| compound | symmetry | case | method | remark | distance from Zr to N (the 2 nearest N) [Å] | distance from Zr to N (the 3rd to 4th nearest N) [Å] |
|---|---|---|---|---|---|---|
| boron nitride (BN) | F-43m, #216 | zirconium incorporated on the boron sublattice, neutral charge state with 1 unpaired electron | DFT (PBEsol) | from a small supercell, whose images affect the defect strongly | 1.89 | 1.97 |